Formula & System & Method & Remark & Work function [eV] \\
\hline
ZrSnTe$_4$ & 2D slab, +3.2% biaxial strain in its plane & PBE & - & 5.4 \\
Fe4Se3Te & sheet & PBEsol & doubtful & 4.2 \\
cadmium oxide & 2D slab & PBEsol & - & 4.5 \\
TiSnSSe$_3$ & 2D slab, +2% uniaxial strain along a shortest lattice vector & LDA & - & 5.7 \\
tantalum diselenide & 2D slab, +2% biaxial strain in its plane & r2SCAN & - & 5.6 \\
SnZr$_2$TeS$_2$Se$_3$ & 2D slab & PBE & - & 5.5 \\
WTaS3Se & sheet & r2SCAN & doubtful & 5.9 \\
VMoS$_4$ & 2D slab & optB86b-vdW & - & 6.1 \\